Calculated properties

| Compound | Case | Theory | Remark | ¹⁷O quadrupole coupling constant (C_Q) [MHz] |
|---|---|---|---|---|
| amorphous InGaZnO4 of low density (4.75 g/cm³) | O atom (bonded to 2 Ga and 2 Zn at 1.88 to 2.35 Å), defect-free, quenched sample 8 | LAK on r2SCAN geometries | such values missed their lab check; a learned potential made the glass; the sign means little, as η is near 1 | 3.30 |